First-principles data

Crystal & System & Method & Remark & Nearest-neighbour S–Ni spacing (minimum) [Å] & Nearest-neighbour S–Al spacing (minimum) [Å] & Bader charge q$_B$ of the S impurity [e] & Segregation-induced normal expansion of the grain boundary, relative to the undecorated boundary [Å] \\
\hline
S_Al at the Σ7 (321)[$\bar{1}$11] STGB in CsCl-type NiAl & 3.26 solute atoms per nm² & DFT (r2SCAN) & the solute changed the boundary's structure & 2.25 & 2.61 & -0.87 & 0.03 \\